DFT results

cubic MgZn7Se8 (F-43m), arsenic-on-selenium substitution (AsSe), site 16e of an ordered alloy, 4 Zn neighbours, ⟨d⟩ = 2.47 Å, all Δμ = 0 (elemental references) by rev-vdW-DF2 with HSE06 band edges (remark: not checked against measurements) → formation energy with the Fermi level at midgap 1.69 eV, favoured charge state with the Fermi energy at the middle of the band gap -1 e
Al8SbAs7 (F-43m), Ni on Al's site, an ordered alloy, on the 16e site with 3 As + 1 Sb neighbours at a mean 2.49 Å, with the pure elements as reservoirs by r2SCAN with HSE06 band edges (remark: not checked against measurements) → formation energy with the Fermi level at midgap 2.00 eV, favoured charge state with the Fermi energy at the middle of the band gap -1 e
cubic Mg3CdTe4 (P-43m), beryllium-on-magnesium substitution (BeMg), ordered alloy, chemical potentials referenced to the elemental phases by rev-vdW-DF2 with HSE06 band edges (remark: not checked against measurements) → formation energy with the Fermi level at midgap 1.24 eV, favoured charge state with the Fermi energy at the middle of the band gap 0.00 e
zinc-blende GaSb (F-43m), Be on Ga's site, with the pure elements as reservoirs by r2SCAN+rVV10 with HSE06 band edges (remark: an unsure finite-size correction; not checked against measurements) → formation energy with the Fermi level at midgap 0.38 eV, favoured charge state with the Fermi energy at the middle of the band gap -1 e
rutile GeO2, platinum at an interstitial site (Pt_i), each chemical potential set to the energy per atom of the pure element by r2SCAN with HSE06 band edges (remark: a lower state may be missing; not checked against measurements) → formation energy with the Fermi level at midgap 6.63 eV, favoured charge state with the Fermi energy at the middle of the band gap 2 e
rhombohedral Bi2Se3 (R-3m), oxygen-on-selenium substitution (OSe), 6c Wyckoff site, 3 Bi neighbors at an average of 2.85 Å, chemical potentials referenced to the elemental phases (Δμi = 0) by hybrid DFT (HSE06) (remark: a lower state may be missing; not checked against measurements) → formation energy with the Fermi level at midgap -0.46 eV, favoured charge state with the Fermi energy at the middle of the band gap 0.00 e, E_f(q = 0, EF = E_VBM) -0.46 eV
ferroelectric SrBi2Ta2O9, carbon-on-strontium substitution (CSr), each chemical potential set to the energy per atom of the pure element by r2SCAN with HSE06 band edges (remark: not checked against measurements) → formation energy with the Fermi level at midgap 6.17 eV, favoured charge state with the Fermi energy at the middle of the band gap 2 e
cubic In4AsP3 (P-43m), iron at an interstitial site (Fe_i), ordered alloy, chemical potentials referenced to the elemental phases by hybrid DFT (HSE06) (remark: a lower state may be missing; a hybrid suits this metal reservoir poorly; not checked against measurements) → formation energy with the Fermi level at midgap 1.16 eV, favoured charge state with the Fermi energy at the middle of the band gap 2 e, E_f(q = +2, EF = E_VBM) 0.01 eV, E_f(q = +1, EF = E_VBM) 0.66 eV